Calculated properties

formula & symmetry & functional & mean Bader charge (Na) [e] & mean Bader charge (Mg) [e] & mean Bader charge (C) [e] & mean Bader charge (P) [e] & mean Bader charge (O) [e] \\
\hline
C1 Mg1 Na3 O7 P1 & P21/m, #11 & r2SCAN & 0.89 & 1.77 & 2.34 & 3.88 & -1.52 \\